| compound | space group | functional | remark | result |
|---|---|---|---|---|
| Cs2AlH5 | P4/mmm, No. 123 | PBEsol | doubtful | hole conductivity effective mass (directional harmonic mean) 0.866 m0 |
| Ti3Nb2Pd | P4/mmm, No. 123 | LDA (VWN) | - | electronic DOS in a window of about ±0.2 eV centered on the Fermi energy 1.280 states/eV per atom |
| Mg2Cd2STe3 | Pmm2 | r2SCAN | - | lowest optical phonon frequency at Γ (imaginary shown as negative) 37.33 cm-1 |
| CaZn5O6 | P31m, No. 157 | LMBJ | - | theoretical E_g (direct) 3.320 eV |